First-principles data

Compound & Case & Functional & Remark & Result \\
\hline
Si & substitutional Zn paired with substitutional Ge, charge +1, spin 3/2, about C3v symmetry, nucleus: Si with 3 Si at 2.34 Å and 1 Zn at 2.44 Å, 2.44 Å from the atom with the most spin, mean of 3 alike & hybrid DFT (HSE06) & the ground state is unsure; probably depends on the cell's size; sensitive to the k-mesh; the isotropic part lacks core polarization & Si-29 contact hyperfine constant -17.2 MHz; ²⁹Si anisotropic HFCC A$_{aniso}$ (A∥ = A$_{iso}$ + 2A_aniso) -10.2 MHz \\
hydroxyl-terminated monoclinic HfO$_2$(001) with 7.6 bridging OH/nm², loaded with 1.9 HF/nm² & reaction HF(g) → HF(surface, split or whole), 1.05 nm² surface cell & HSE06//r2SCAN+rVV10 & not checked against measurements & integral reaction energy at this coverage, averaged from zero coverage -1.46 eV; ΔE$_r$ averaged over the coverage interval starting at 0.9 nm⁻² and ending at this coverage -1.60 eV \\
(21$\bar{3}$0)-plane 180° domain wall of wz-ZnO & array of kinks spaced 2.5 cells apart on an IDB*, wall moves as the kinks move, -2% equibiaxial strain in the (0001) plane & HSE06 on r2SCAN+rVV10 geometries & not checked against measurements; small changes of the gap are unreliable & calculated energy band gap (of a single domain, on the supercell's k-mesh) 2.5 eV; calculated energy band gap (with the walls, on the supercell's k-mesh) 2.5 eV; VBM energy measured from the VBM of a single domain 0.03 eV; CBM shift with respect to the single domain 0.04 eV \\
bare Si0.5Ge0.5(100), with buckled dimers (p(2×2)) & recoil ejection of Si from the surface, kick 25° from the outward normal at a random open azimuth to the Si atom, which has 3 Si-Ge bonds to the surface and lies 0.88 Å below the highest atom, 1.22 nm² cell at 0 K & RPBE on r2SCAN geometries & not checked against measurements & ΔE for removal of neutral Si to infinity (all atoms frozen) 5.18 eV \\